NbWS2Te2 [P3m1], -1% uniaxial strain along [1-100]; r²SCAN; calculated energy band gap: 0.00 eV
Ge4Si5C3 [#156], external pressure of 6 GPa; PBE+D3(BJ); calculated energy band gap: 0.00 eV
scandium indium nitride (ScInN2) [#166], uniaxially strained by -4.5% along [0001]; r²SCAN; calculated energy band gap: 2.35 eV
GeSiO4 [Pnc2]; GGA-PBE; calculated energy band gap: 2.82 eV
tin oxide (SnO2) [#180]; TPSS; calculated energy band gap: 2.09 eV; vs experimental value: SnO2 (P42/mnm): band gap 3.5 eV (n-type electrode)
Al5NP4 [#44], uniaxially strained by +1.6% along [010]; PBE+D3; calculated energy band gap: 0.51 eV
ZnCdSeTe [#25], uniaxially strained by +2% along [010]; PBE+D3(BJ); calculated energy band gap: 0.62 eV
lead mercury iodide (PbHgI4) [#156]; LDA (VWN); calculated energy band gap: 1.07 eV